Simulation summary

Within r2SCAN on PBEsol geometries, a random distribution of interstitial oxygen in niobium disilicide (space group P6222, #180) (concentration of 12.2 per 100 host sites) is found to have an approximate Nb share of the projected DOS at the Fermi level of 81 %, an approximate Si share of the projected DOS at the Fermi level of 15 % and an approximate O share of the projected DOS at the Fermi level of 4 %.